formula  space group  case  theory  result
CuAl2  No. 140  Sb diffusion by exchange with a vacancy, substitutional on the Al site, paired with V_Al  r2SCAN  Sb magnetic moment at the saddle point 0 μ_B; saddle-point relaxation volume 9.9 Å^3; shortest Sb–Cu separation in the transition-state geometry 2.63 Å; shortest Sb–Al separation in the transition-state geometry 2.75 Å
Ti2AlN  No. 194  Sb diffusing interstitially  r2SCAN  Sb magnetic moment at the saddle point 0 μ_B; saddle-point relaxation volume 18.7 Å^3; shortest Sb–Al separation in the transition-state geometry 2.53 Å; shortest Sb–Ti separation in the transition-state geometry 2.64 Å